GaSc2BN4 (space group Pm) was studied in PBE, where its harmonic mean of the directional hole effective masses equals 1.210 m_e. Na2MoO4 (disodium molybdate) (space group Cmcm) (at the lattice parameters of Na2CrO4) was studied in r²SCAN, where its harmonic mean of the directional hole effective masses equals 1.780 m_e. ordered AgCl0.8Br0.2 (space group I4/mmm) was studied in r²SCAN, where its harmonic mean of the directional hole effective masses equals 0.557 m_e. Experiment gives ZnS (phase not stated) a hole mass of 0.58 m_e. 8H-zinc monosulfide was studied in GLLB-SC, where its harmonic mean of the directional hole effective masses equals 0.449 m_e.